DFT results

compound  space group  system  theory  result
AgGe  Cmcm  -  r2SCAN meta-GGA  density of states within about 0.2 eV of the Fermi level 0.334 states/eV per atom; Drude plasma energy (mean over directions) 7.321 eV; resistivity times mean free path, ρλ (mean over directions) 10.25 10⁻¹⁶ Ω m²
GePd₂Y₂  Immm  on the lattice of La2Pd2Ge  OFR2  density of states within about 0.2 eV of the Fermi level 0.589 states/eV per atom
ZrZnSb2  Amm2  on the lattice of ZrAlSb2  HSE06 hybrid DFT  density of states within about 0.2 eV of the Fermi level 0.506 states/eV per atom
CoCuIn3  P3m1  +3% biaxial strain in the (11-20) plane  DFT (PBEsol)  density of states within about 0.2 eV of the Fermi level 0.395 states/eV per atom; Drude plasma energy (mean over directions) 4.197 eV; resistivity times mean free path, ρλ (mean over directions) 16.65 10⁻¹⁶ Ω m²; energy relative to the unstrained cell 15.97 meV/atom; mean in-plane stress, positive in tension 4.485 GPa